Calculated properties

[MoO2(C2HO4)(C2H2O4)(C2O4)]⁻(aq), octahedral, singlet, ligand bound by 4 carboxyl O, protonated at carboxyl O ×3; ligand, in any protonation state: oxalate | B3LYP-D4/C-PCM with 12 explicit outer waters | mean coordination bond length ⟨Mo–O(carboxyl)⟩: 2.143 Å | average Mo=O bond length: 1.694 Å | hydrogen-bond number N_HB (donor: solute, acceptor: outer waters): 3 | number of hydrogen bonds accepted from outer-sphere water molecules: 6